At the r²SCAN+rVV10 level, Ir/1T-HfSe2 monolayer (single adatom) shows a distance to the nearest Se atom (at the easiest hop's saddle) of 2.34 Å, a height above the clean surface's outermost atom (at the easiest hop's saddle) of 0.04 Å, a Bader charge (at the easiest hop's saddle) of -0.43 e and a magnitude of its Hirshfeld spin moment (at the easiest hop's saddle) of 0.48 μB.

According to r²SCAN+rVV10, a single Ru adatom on monolayer MoSe2 has a distance to the nearest Se atom (at its lowest site) of 2.35 Å, a height above the clean surface's outermost atom (at its lowest site) of 1.21 Å, a Bader charge (at its lowest site) of 0.23 e and a magnitude of its Hirshfeld spin moment (at its lowest site) of 1.35 μB.